Simulation summary

Task: estimate the r2SCAN+U result for scheelite-type YCrO4.
Answer: energy above hull 10 meV/atom and density 4.83 g/cm³

Task: estimate the r2SCAN with HSE06 band edges result for an O monovacancy (V_O) in cubic Bi12GeO20 (I23, #197) (site 8c at 0.1 0.1 0.1, in the growth that favours it most) (remark: further charges may be stable).
Answer: formation energy with Fermi level at valence band top (charge +2) -3.29 eV, formation energy with Fermi level at valence band top (charge +1) -0.33 eV and formation energy with Fermi level at valence band top (charge 0) 1.40 eV